Within r2SCAN, AgCu4Zr (F-43m, cubic) is found to have a ħω_p of 4.2 eV, a ⟨v_F²⟩^(1/2) of 0.38 ×10⁶ m/s, a N(EF) for both spins of 0.63 per eV per atom, an EPC constant λ of 0.48, an electron-phonon coupling parameter for transport of 0.47 and a phonon energy at 50% of the integrated transport EPC strength λtr of 16 meV.
Tb3ONSe2 (C2/m, monoclinic) (at T = 600 K) was studied in r2SCAN, where its third-order force as a percentage of the second-order force for classical thermal displacements equals 22, its % of heat-carrying phonon scattering from 4ph processes equals 18 and its percentage of lattice thermal conductivity from wave-like tunnelling equals 10.
Cu2InGaSe4 (I-4) was studied in HSE06+SOC, where its σaa/τ at zero doping and T = 600 K equals 0.00020 ×10¹⁸ per Ω m s, its σaa/τ at zero doping and T = 900 K equals 0.010 ×10¹⁸ per Ω m s, its c-axis electrical conductivity per relaxation time σ/τ of the undoped material at 600 K equals 0.00018 ×10¹⁸ per Ω m s and its c-axis electrical conductivity per relaxation time σ/τ of the undoped material at 900 K equals 0.0097 ×10¹⁸ per Ω m s.
C4H4CoN2O6V2 (C2/c, monoclinic) was studied in r²SCAN+rVV10, where its average on-site force constant of Co equals 182 N/m, its average on-site force constant of V equals 680 N/m, its average on-site force constant of C equals 827 N/m, its average on-site force constant of O equals 253 N/m, its average on-site force constant of N equals 629 N/m and its average on-site force constant of H equals 233 N/m.
Electrons as charge carriers in ordered Ba0.5Ca0.5Te (R-3m, rhombohedral) was studied in HSE06+SOC, where its peak τ-scaled power factor σS²/τ at 300 K equals 10 ×10¹⁰ W/(m K² s), its peak τ-scaled power factor σS²/τ at 600 K equals 28 ×10¹⁰ W/(m K² s) and its peak τ-scaled power factor σS²/τ at 900 K equals 50 ×10¹⁰ W/(m K² s).
Electrons as charge carriers in Ti3Ca2O8 (C2/m, monoclinic) was studied in r²SCAN+SOC, where its Seebeck coefficient at 600 K and a carrier concentration of 1e+18 cm⁻³ equals -766 μV/K, its Seebeck coefficient at 600 K and a carrier concentration of 1e+19 cm⁻³ equals -568 μV/K, its Seebeck coefficient at 600 K and a carrier concentration of 1e+20 cm⁻³ equals -371 μV/K and its Seebeck coefficient at 600 K and a carrier concentration of 1e+21 cm⁻³ equals -182 μV/K.
Within HSE06+SOC, Y2CaTe4 (P2/m, monoclinic) is found to have a Seebeck coefficient along the maximum-conductivity direction at zero doping and T = 600 K of -210 μV/K, a Seebeck coefficient along the maximum-conductivity direction at zero doping and T = 900 K of -173 μV/K, a Seebeck coefficient α without doping (second most conductive axis, T = 600 K) of -215 μV/K, a Seebeck coefficient α without doping (second most conductive axis, T = 900 K) of -187 μV/K, an undoped Seebeck coefficient along the third-best conducting direction at 600 K of 302 μV/K and an undoped Seebeck coefficient along the third-best conducting direction at 900 K of 103 μV/K.
spinel ZnY2Se4 was studied in r²SCAN+rVV10 and r²SCAN, where its average electronic dielectric constant equals 6.79.
Within HSE06+SOC, holes in ZrMgN2 (Pnma, orthorhombic) is found to have a highest power factor normalised by the relaxation time at 600 K with a Seebeck coefficient of magnitude no less than 100 microvolts per K of 14 ×10¹⁰ W/(m K² s) and a highest power factor normalised by the relaxation time at 900 K with a Seebeck coefficient of magnitude no less than 100 microvolts per K of 34 ×10¹⁰ W/(m K² s).
Fe2BaOS2 (Pmmn, orthorhombic) (at T = 300 K) was studied in r2SCAN, where its frequency at 50% cumulative lattice thermal conductivity equals 45 cm^-1 and its frequency at 90% cumulative lattice thermal conductivity equals 108 cm^-1.
CeScS3 (Pnma) (at 300 K) was studied in r2SCAN, where its third-order force as a percentage of the second-order force for classical thermal displacements equals 17, its % of heat-carrying phonon scattering from 4ph processes equals 12 and its percentage of lattice thermal conductivity from wave-like tunnelling equals 12.
Within r2SCAN, ZnSr2O3 (Pnma, orthorhombic) (at T = 300 K) is found to have a third-order force as a percentage of the second-order force for classical thermal displacements of 20, a % of heat-carrying phonon scattering from 4ph processes of 5 and a percentage of lattice thermal conductivity from wave-like tunnelling of 9.